First-principles data

Compound; System; Method; Remark; Product-state bond length of the newly formed Zr–O bond [Å]
hydroxylated monoclinic ZrO2(-111), with 4.5 bridging OH per nm²; "reaction O-H* + O-Zr(C5H5)(NMe2)2* → (O)2Zr(C5H5)(NMe2)* + HNMe2 (later ligand exchange; following O-H* + ZrCp(NMe2)3 → O-Zr(C5H5)(NMe2)2* + HNMe2; the grafted Zr is bonded to two O of the surface), 1.33 nm² cell"; r²SCAN+rVV10; may be largely strain; 2.00